Simulation summary

[DFT-HSE06] interstitial O near the SiO2/Si0.5Ge0.5(001) interface, with Si0.5Ge0.5 strained to match Si, 0.9 Å into the Si0.5Ge0.5 from interface 2, 2 Si neighbours at charge 0, 2 Si at charge -2 (remark: one site in one model; one charge is only metastable; the defect moves or rebonds away from this site; its depth differs with its charge; this method missed its lab check): transition level above valence band of Si0.5Ge0.5 (0/-2) = 2.30 eV, transition level below conduction band of Si0.5Ge0.5 (0/-2) = -1.56 eV, transition level above valence band of amorphous SiO2 (0/-2) = 6.84 eV, transition level below conduction band of amorphous SiO2 (0/-2) = 0.63 eV